Computed values

With r²SCAN, we obtain for Zr₅Ge₃P (P6₃/mcm) a spectral reflectance R(λ) at 450 nm of 46 %, a spectral reflectance R(λ) at 550 nm of 53 %, a spectral reflectance R(λ) at 633 nm of 51 % and a spectral reflectance R(λ) at 650 nm of 50 %.
Calculations on LaSn₂S₄ (Cmcm) with r2SCAN+rVV10 yield a spectral reflectance R(λ) at 450 nm of 41 %, a spectral reflectance R(λ) at 550 nm of 39 %, a spectral reflectance R(λ) at 633 nm of 34 % and a spectral reflectance R(λ) at 650 nm of 34 %.
Calculations on CoNiPt (Imm2) with r²SCAN yield a spectral reflectance R(λ) at 450 nm of 65 %, a spectral reflectance R(λ) at 550 nm of 66 %, a spectral reflectance R(λ) at 633 nm of 68 % and a spectral reflectance R(λ) at 650 nm of 69 %.
Calculations on TiCoRhCu (Pmmm) with r²SCAN yield a spectral reflectance R(λ) at 450 nm of 68 %, a spectral reflectance R(λ) at 550 nm of 67 %, a spectral reflectance R(λ) at 633 nm of 65 % and a spectral reflectance R(λ) at 650 nm of 65 %.
Calculations on Ag₄ZnIn (C2/m) with r²SCAN yield a spectral reflectance R(λ) at 450 nm of 66 %, a spectral reflectance R(λ) at 550 nm of 65 %, a spectral reflectance R(λ) at 633 nm of 78 % and a spectral reflectance R(λ) at 650 nm of 80 %.
With r²SCAN, we obtain for RuIrZn (I4mm) a spectral reflectance R(λ) at 450 nm of 61 %, a spectral reflectance R(λ) at 550 nm of 61 %, a spectral reflectance R(λ) at 633 nm of 62 % and a spectral reflectance R(λ) at 650 nm of 62 %.
With r²SCAN, we obtain for Ag₃Zn₂Ga₆ (R3̄m) a spectral reflectance R(λ) at 450 nm of 84 %, a spectral reflectance R(λ) at 550 nm of 83 %, a spectral reflectance R(λ) at 633 nm of 83 % and a spectral reflectance R(λ) at 650 nm of 83 %.
Calculations on Ca2PdAuN (P4/mmm) with r²SCAN yield a spectral reflectance R(λ) at 450 nm of 40 %, a spectral reflectance R(λ) at 550 nm of 51 %, a spectral reflectance R(λ) at 633 nm of 57 % and a spectral reflectance R(λ) at 650 nm of 57 %.